Simulation summary

When Hf$_6$ZnBi$_2$ in P$\bar{6}$2m is calculated with r²SCAN, the electric field gradient (EFG) V$_{zz}$ at zinc nuclei is -5.92 ×10²¹ V/m², the asymmetry parameter of the electric field gradient at Zn is 0.00, the magnitude of C$_Q$(Zn) is 17.5 MHz, the highest nuclear quadrupole resonance frequency of zinc is 5.24 MHz, the electric field gradient (EFG) V$_{zz}$ at bismuth nuclei is 6.12 ×10²¹ V/m² and the asymmetry parameter of the electric field gradient at Bi is 0.00. When Sc$_2$Mg$_2$Au$_3$ in R$\bar{3}$m is calculated with r²SCAN, the interband contribution to ε$_2$ at 3 eV is 6.9 and the interband contribution to ε$_2$ at 5 eV is 4.3.